Simulation summary

optB86b-vdW run on monolayer GaSe-type AlSe on a polar monolayer of CuInP2Se6, √3×√3 on 1×1 cells, rotated by 30°, the polar layer strained to fit, the polar layer's dipole away from GaSe-type AlSe, which lies on its side without the Cu (remark: not checked against measurements) finished: valence band offset (GaSe-type AlSe's edge minus the polar layer's) = -0.047 eV, valence band edge of GaSe-type AlSe relative to the vacuum below the polar layer = -5.647 eV, conduction band offset (GaSe-type AlSe's edge minus the polar layer's) = 1.011 eV, conduction band edge of GaSe-type AlSe relative to the vacuum below the polar layer = -3.689 eV
rev-vdW-DF2 with spin-orbit coupling run on 1L H-WTe2 on polar 1L CuInP2S6, √3×√3 on 1×1 cells, rotated by 30°, the polar layer strained to fit, the polar layer's dipole towards H-WTe2, which lies on its side with the Cu (remark: not checked against measurements) finished: valence band offset (H-WTe2's edge minus the polar layer's) = 1.252 eV, valence band edge of H-WTe2 relative to the vacuum below the polar layer = -5.241 eV, conduction band offset (H-WTe2's edge minus the polar layer's) = 0.297 eV, conduction band edge of H-WTe2 relative to the vacuum below the polar layer = -4.433 eV
rev-vdW-DF2 run on single-layer GaSe-structured AlSe atop a polar single layer of α-In2Se3-structured Ga2Se3, 1×1 on 1×1 cells, the polar layer strained to fit, the polar layer's dipole away from GaSe-type AlSe, which lies on its sixfold side (remark: not checked against measurements) finished: valence band offset (GaSe-type AlSe's edge minus the polar layer's) = 0.068 eV, valence band edge of GaSe-type AlSe relative to the vacuum below the polar layer = -4.883 eV, conduction band offset (GaSe-type AlSe's edge minus the polar layer's) = 0.946 eV, conduction band edge of GaSe-type AlSe relative to the vacuum below the polar layer = -2.987 eV